First-principles data

r2SCAN meta-GGA predicts that orthorhombic Hf2Ni3Si4 (Cmce, #64) (+3% biaxial strain in the (001) plane) has a density of states within about 0.4 eV of the Fermi energy of 0.391 states/eV per atom and a half-trace of the in-plane stress tensor (compression negative) of 9.353 GPa.

MACE-MPA-0 (machine-learned potential) predicts that monoclinic Mg3CdZn2O6 (Cm, #8) (+3% uniaxial strain along [010], other dimensions held) has a strain-induced change in total energy of 5.646 meV/atom and an applied uniaxial stress (σ > 0 for tension) of 4.518 GPa.